Computed values

an O dangling bond (backed by one Al) near the interface of amorphous Al2O3 on monolayer WSe2, 1.0 Å into the amorphous Al2O3 from interface 2; HISS (remark: one site in one model; shallow levels aren't counted; a nearby site is lower; a lower state of another sort isn't counted; the defect moves or rebonds away from this site); stable charge state across the band gap of monolayer WSe$_2$: -1 e
near-interface O dangling-bond defect (O bonded to two Hf) with additional H in a-HfO$_2$/monolayer WSe$_2$, 1.6 Å into the a-HfO$_2$ from interface 1; HISS (remark: one site in one model; shallow levels aren't counted; a lower structure may be missing); stable charge state across the band gap of monolayer WSe$_2$: 0.00 e